- EuCuP (P63/mmc): r²SCAN heat of formation -1.03 eV per atom